{"compound": "clean (110)-oriented InP surface", "system": "reaction Mg(C5H5)2(g) → MgC5H5* + C5H5* (dissociative adsorption; MgC5H5 goes to the In atom and C5H5 to the P atom) at two top atoms that face each other across a trough (bare In and bare P), 1.47 nm² slab cell", "method": "r2SCAN+rVV10", "Mg-In distance in the product between the atoms that were meant to bond [Å]": 3.34, "length of the new C-P bond in the product [Å]": 1.99}